DFT results

Compound & Symmetry & System & Theory & Remark & Result \\
\hline
Mn$_3$Co$_6$Ga$_2$Si & I4/mmm, #139 & -0.5% equibiaxial strain in (001) & PBEsol & - & electronic density of states near the Fermi level (within about 0.4 eV) 0.493 states/eV per atom; degree of spin polarisation around E$_F$ 67.51 %; highest spin moment of any atom 2.795 Bohr magnetons; energy relative to the unstrained structure 0.473 meV/atom; direction-averaged in-plane stress σ$_{ip}$ (positive for tension) -1.289 GPa \\
WHfS$_2$Se$_2$ & Pm, #6 & keeping the WMoS$_2$Se$_2$ lattice & PBE+D3(BJ) & - & electronic density of states near the Fermi level (within about 0.4 eV) 0.553 states/eV per atom \\
CoNi2Al3 & P21/m & - & PBE & - & electronic density of states near the Fermi level (within about 0.4 eV) 0.564 states/eV per atom \\
GdErV2O8 & I-4m2 & - & PBE & doubtful: the run may have ended in a false, metastable or unconverged electronic or spin state & electronic density of states near the Fermi level (within about 0.4 eV) 0.376 states/eV per atom; degree of spin polarisation around E$_F$ -99.92 % \\
CrTaNbC$_3$ & Amm2, #38 & non-spin-polarized & PBEsol & - & electronic density of states near the Fermi level (within about 0.4 eV) 0.683 states/eV per atom; energy difference ΔE relative to the ferromagnetically initialised solution 168.4 meV per Cr atom \\
ReMo$_{3}$S$_{4}$Se$_{4}$ & Pm, monoclinic & (001) plane strained biaxially by -1.2% & PBE+D3(BJ) & - & electronic density of states near the Fermi level (within about 0.4 eV) 0.233 states/eV per atom; energy relative to the unstrained structure 3.635 meV/atom; direction-averaged in-plane stress σ$_{ip}$ (positive for tension) -2.586 GPa \\
Ti$_3$SiSe$_8$ & C2/m, #12 & -2.4% equibiaxial strain in (100) & PBEsol & - & electronic density of states near the Fermi level (within about 0.4 eV) 0.343 states/eV per atom; energy relative to the unstrained structure 9.573 meV/atom; direction-averaged in-plane stress σ$_{ip}$ (positive for tension) -3.159 GPa \\
MoTiSe$_3$Te & P2$_1$/m, #11 & - & r2SCAN+rVV10 & - & electronic density of states near the Fermi level (within about 0.4 eV) 0.287 states/eV per atom \\
Nb$_5$P$_6$ & P6$_3$/mcm, #193 & -0.75% equibiaxial strain in (0001) & PBE & - & electronic density of states near the Fermi level (within about 0.4 eV) 0.453 states/eV per atom \\
NbV$_3$O$_8$ & Cmmm, #65 & [001]–[100] shear strain: +4.5% & SCAN & - & electronic density of states near the Fermi level (within about 0.4 eV) 0.315 states/eV per atom; degree of spin polarisation around E$_F$ 99.89 %; highest spin moment of any atom 1.366 Bohr magnetons; energy relative to the unstrained structure 4.484 meV/atom; τ$_{shear}$ 4.057 GPa \\
MoReS$_2$Te$_2$ & Imm2, #44 & +1.5% equibiaxial strain in (001) & PBE & doubtful & electronic density of states near the Fermi level (within about 0.4 eV) 0.420 states/eV per atom \\
CsInNb$_2$O$_7$ & P4/mmm, #123 & keeping the CsLaNb$_2$O$_7$ lattice & PBE & - & electronic density of states near the Fermi level (within about 0.4 eV) 0.131 states/eV per atom \\
LiZnC$_{12}$ & P6/mmm, #191 & - & PBE & - & electronic density of states near the Fermi level (within about 0.4 eV) 0.133 states/eV per atom \\
Ni$_2$H & R$\bar{3}$m, #166 & non-spin-polarized & r²SCAN & doubtful & electronic density of states near the Fermi level (within about 0.4 eV) 1.038 states/eV per atom \\
Ta$_2$VN$_3$ & P3, #143 & - & PBEsol & - & electronic density of states near the Fermi level (within about 0.4 eV) 0.181 states/eV per atom \\
HfCoNiSi2 & C2 & - & PBEsol & - & electronic density of states near the Fermi level (within about 0.4 eV) 0.597 states/eV per atom; energy relative to the ordered I$\bar{4}$m2 structure -12.79 meV/atom \\